Calculated properties

| Compound | Symmetry | Case | Theory | Remark | Formation energy [eV/atom] |
|---|---|---|---|---|---|
| Sc4TiIn5 | P4/mmm | - | PET-OMat-S (machine-learned potential) | - | -0.38 |
| Cu2GeSeS2 | Cc | - | r2SCAN+D3(BJ)-ATM | - | -0.40 |
| CuAg3Bi2O6 | Pc | - | AM05 | doubtful: it includes the strain energy of another functional's geometry | -0.54 |
| Ni6Au2Sn4BiSb | P1 | - | PET-OMat-S (machine-learned potential) | - | -0.15 |
| CdSnSCl2 | Cmcm | nanosheet, 1L nanosheet | LDA | - | -0.88 |
| Zr6ZnSb2 | P-62m | - | BEEF-vdW | doubtful: it includes the strain energy of another functional's geometry | -0.51 |
| FeCoPd2 | I4/mmm | - | PET-OMat-S (machine-learned potential) | - | -0.02 |
| Rb2PdSe2 | Immm | - | HSE06 | doubtful: it includes the strain energy of another functional's geometry | -1.04 |
| Sc4AsP2Se | P4/mmm | - | LDA | - | -1.63 |
| Cu4SiGe | Imma | - | r²SCAN | - | 0.07 |
| Sr3Sn2GeF18 | Immm | - | LDA | doubtful: it includes the strain energy of another functional's geometry | -3.24 |
| Ca3Ag3As2Sb | P-62m | - | PBEsol | - | -0.79 |
| MoRu3Ni2 | Amm2 | - | HSE06 | doubtful: it includes the strain energy of another functional's geometry | 0.14 |
| Ta2Ti2Cu3 | P3m1 | - | PET-OMAD-S (machine-learned potential) | - | -0.05 |
| Ca2LaBiO6 | R-3 | - | MACE-MPA-0 (machine-learned potential) | - | -2.54 |
| TiIn | Pmma | - | HSE06 | doubtful: it includes the strain energy of another functional's geometry | -0.13 |
| Zn2In2S5 | R3m | nanosheet, 1L nanosheet | vdW-DF-cx | - | -0.61 |
| Cd4SeTe3 | Amm2 | - | PET-OMAD-S+D3(BJ) (machine-learned potential) | - | -0.31 |
| Na2LiBa3SbBi2 | Amm2 | - | vdW-DF-cx | - | -0.86 |
| LaAlGeO5 | C2/c | - | HSE06 | - | -2.85 |
| FeCo4Ge | C2/m | - | SevenNet-l3i5 (machine-learned potential) | - | -0.08 |
| Ta3V3Si2Ge | P-6 | - | r²SCAN | - | -0.57 |
| Cs2Pt3Te4 | Fmmm | - | PET-OMAD-S+D3(BJ) (machine-learned potential) | doubtful: it relaxed to a cell whose proportions differ from the given one's by over 8% | -0.47 |
| La2CoSi | R3m | - | HSE06 | doubtful: it includes the strain energy of another functional's geometry | -0.36 |